Zr3CrAl2C2 (space group #156) by hybrid DFT (HSE06) → electronic density of states near the Fermi level (within about 0.4 eV) 0.267 states/eV per atom, degree of spin polarisation around EF -6.05 %, highest spin moment of any atom 2.489 Bohr magnetons
Ta3Mo3S5NSe6, sheet, far pair by hybrid DFT (HSE06) → electronic density of states near the Fermi level (within about 0.4 eV) 0.294 states/eV per atom
Rh2NiAl3 (space group #123) by DFT (PBEsol) → mean atomic volume 12.7 Å³ per atom
cuprite Cu2O(311) surface, t_film = 6.4 Å by HISS (remark: doubtful: it includes the strain energy of another functional's geometry) → surface energy 1.09 J/m^2
CsK2AsO4(100) surface (space group #121), t_film = 6.4 Å by hybrid DFT (HSE06) → mean NN distance 2.057 Å, slab thickness between the outermost nuclei 5.095 Å, minimum nearest-neighbour distance 1.676 Å
CuAsO4(100) surface (space group #109), t_film = 9.5 Å by TM → E_vac − E_CBM 7.28 eV
Ti4Ir3, (10-10)-oriented slab, ca. 13 Å thick, outermost titanium exchanged for hafnium by hybrid DFT (HSE06) → work function Φ 3.44 eV
Mo2VS3Se3 (space group Cm) by SCAN+rVV10 → electronic density of states near the Fermi level (within about 0.2 eV) 0.365 states/eV per atom
Sr2MgAu4Ge3 (space group #115), neutral gold monovacancy (V_Au) (site 3 of 3), 30-atom cell, μi = μi(pure element) by MACE-MPA-0 (machine-learned potential) → defect formation energy 1.41 eV
Nb3Ti5C8 (space group #160) by DFT (PBEsol) → electronic density of states near the Fermi level (within about 0.4 eV) 0.271 states/eV per atom
ordered Sc2Te1.75Se1.25 (space group #1) by HSEsol → computed energy gap 0.86 eV
Ru5CoAl6 (space group #123), neutral antisite cobalt on the ruthenium sublattice (Co_Ru) (site 2 of 3), simulation box of 24 atoms by DFT (r2SCAN) → electronic density of states near the Fermi level (within about 0.4 eV) 0.650 states/eV per atom